Calculated properties

In2AlAs3 (C2), Hg_In defect (site 3 of 3), dopant: Hg, 12.5% by r2SCAN -> unit-cell edge length a 13.36 Å, length of lattice vector b 5.955 Å, lattice parameter c 8.405 Å, average distance from the dopant site to its 4 nearest neighbors 2.633 Å, volume change per atom -0.137 %
TiVWFe9 (R3m) by PET-OMat-S (machine-learned potential) -> volume 11.5 Å³/atom